Computed values

Task: estimate the hybrid DFT (HSE06) result for Hf-site W in ferroelectric orthorhombic hafnium(IV) oxide (charge -1, spin 3/2, about C1 symmetry, nucleus: O with 2 Hf at 2.09 to 2.11 Å and 1 W at 2.13 Å, 2.13 Å from the atom with the most spin) (remark: the electron may be partly the host's own).
Answer: integrated p spin density inside the atomic PAW sphere 0.016 electrons

Task: estimate the hybrid DFT (HSE06) result for the complex formed by Ga-site Li and Ga-site Hf in beta-gallium sesquioxide (charge 0, spin 1/2, on the Ga site with 6 O at a mean 2.00 Å and the Ga site with 6 O at a mean 2.00 Å, about C1 symmetry, nucleus: O with 2 Ga at 1.80 to 1.81 Å and 1 Li at 1.98 Å, 2.91 Å from the atom with the most spin).
Answer: integrated p spin density inside the atomic PAW sphere 0.029 electrons

Task: estimate the hybrid DFT (HSE06) result for the complex formed by Si-site Sn and Si-site Al in quartz (silicon(IV) oxide) in P3₂21, No. 154 (charge +1, spin 1, about C1 symmetry, nucleus: O with 1 Si at 1.68 Å and 1 Al at 1.79 Å, 2.76 Å from the atom with the most spin) (remark: HSE06, which gave the structure, may spread the hole too far).
Answer: integrated p spin density inside the atomic PAW sphere 0.590 electrons

Task: estimate the hybrid DFT (HSE06) result for interstitial Ag in beta-Si3N4 in P63/m (charge 0, spin 1/2, about C3h symmetry, nucleus: N with 3 Si at 1.75 to 1.77 Å and 1 Ag at 2.53 Å, 2.53 Å from the atom with the most spin, mean of 3 alike).
Answer: integrated p spin density inside the atomic PAW sphere 0.035 electrons

Task: estimate the hybrid DFT (HSE06) result for the complex formed by O-site Cl and Al-site Ca in α-aluminum(III) oxide (charge +2, spin 1, about C1 symmetry, nucleus: O with 4 Al at 1.88 to 2.11 Å and 1 O at 2.13 Å, 7.16 Å from the atom with the most spin).
Answer: integrated p spin density inside the atomic PAW sphere 0.405 electrons

Q: What does hybrid DFT (HSE06) give for the complex formed by O-site N and Ge-site Al in α-quartz germanium(IV) oxide (charge 0, spin 1, about C1 symmetry, nucleus: O with 2 Ge at 1.74 Å, 3.05 Å from the atom with the most spin)?
A: The integrated p spin density inside the atomic PAW sphere is 0.008 electrons.

Q: What does hybrid DFT (HSE06) give for C on N's site next to O on N's site in wurtzite AlN in P63mc (charge +1, spin 1/2, about C1 symmetry, nucleus: N with 4 Al at 1.89 to 1.91 Å, 3.0 Å from the atom with the most spin)?
A: The integrated p spin density inside the atomic PAW sphere is 0.047 electrons.

Task: estimate the hybrid DFT (HSE06) result for Zr-site Rh in monoclinic zirconium(IV) oxide (charge +2, spin 3/2, about C1 symmetry, nucleus: O with 3 Zr at 2.18 to 2.25 Å and 1 O at 2.49 Å, 2.87 Å from the atom with the most spin) (remark: a lower, rearranged state exists).
Answer: integrated p spin density inside the atomic PAW sphere 0.658 electrons

Task: estimate the hybrid DFT (HSE06) result for Pt on Hf's site in HfZrO4 in Pc (polar orthorhombic phase, Hf and Zr in alternate (001) planes, charge +1, spin 1/2, about C1 symmetry, nucleus: O with 1 Pt at 1.97 Å and 2 Zr at 2.06 to 2.22 Å, 2.91 Å from the atom with the most spin).
Answer: integrated p spin density inside the atomic PAW sphere 0.023 electrons

Task: estimate the hybrid DFT (HSE06) result for the complex formed by Hf-site Ti and Si-site Al in tetragonal hafnium(IV) silicate (HfSiO₄) in I4₁/amd, No. 141 (charge +2, spin 3/2, about C1 symmetry, nucleus: O with 1 Al at 1.81 Å and 2 Hf at 2.20 to 2.37 Å, with the most spin).
Answer: integrated p spin density inside the atomic PAW sphere 0.676 electrons

Q: What does hybrid DFT (HSE06) give for the complex formed by Ga-site Zn and Ga-site Mg in hexagonal gallium mononitride (charge -1, spin 1/2, about C1 symmetry, nucleus: N with 3 Ga at 1.92 to 1.94 Å and 1 Zn at 2.01 Å, 3.15 Å from the atom with the most spin)?
A: The integrated p spin density inside the atomic PAW sphere is 0.092 electrons.

Task: estimate the hybrid DFT (HSE06) result for a Si-site vacancy in tetragonal zirconium(IV) silicate (ZrSiO₄) in I4₁/amd, No. 141 (charge 0, spin 1, about C1 symmetry, nucleus: O with 2 Zr at 1.97 Å, 2.44 Å from the atom with the most spin) (remark: a lower, rearranged state exists; the state is in doubt).
Answer: integrated p spin density inside the atomic PAW sphere 0.033 electrons

Task: estimate the hybrid DFT (HSE06) result for the complex formed by an O-site vacancy and Y-site Si in cubic yttrium sesquioxide (charge 0, spin 1/2, on the Y site with 6 O at a mean 2.28 Å, about C1 symmetry, nucleus: O with 3 Y at 2.17 to 2.20 Å, 3.36 Å from the atom with the most spin) (remark: this charge is never the stable one).
Answer: integrated p spin density inside the atomic PAW sphere 0.007 electrons

Task: estimate the hybrid DFT (HSE06) result for the complex formed by a B-site vacancy and B-site C in cubic boron nitride (BN) in F4̄3m, No. 216 (charge +1, spin 3/2, about Cs symmetry, nucleus: N with 3 B at 1.52 to 1.53 Å, 2.81 Å from the atom with the most spin, mean of 2 alike).
Answer: integrated p spin density inside the atomic PAW sphere 0.469 electrons

Q: What does hybrid DFT (HSE06) give for the complex formed by La-site Sr and O-site F in hexagonal lanthanum sesquioxide (charge +1, spin 1/2, on the O site with 6 La at a mean 2.73 Å, about C1 symmetry, nucleus: O with 5 La at 2.79 to 2.83 Å, 1 Sr at 2.83 Å and 6 O at 2.98 to 3.19 Å, with the most spin) (remark: a lower, rearranged state exists)?
A: The integrated p spin density inside the atomic PAW sphere is 0.674 electrons.

Task: estimate the hybrid DFT (HSE06) result for the complex formed by O-site N and In-site Mg in bixbyite diindium trioxide in Ia3̄, No. 206 (charge +1, spin 1/2, on the In site with 6 O at a mean 2.19 Å, about C1 symmetry, nucleus: O with 4 In at 2.14 to 2.24 Å, 2.72 Å from the atom with the most spin).
Answer: integrated p spin density inside the atomic PAW sphere 0.029 electrons

Q: What does hybrid DFT (HSE06) give for O-site S in cubic magnesium monoxide (MgO) in Fm3̄m, No. 225 (charge +1, spin 1/2, about D2h symmetry, nucleus: O with 6 Mg at 2.11 to 2.18 Å, 2.92 Å from the atom with the most spin, mean of 2 alike)?
A: The integrated p spin density inside the atomic PAW sphere is 0.120 electrons.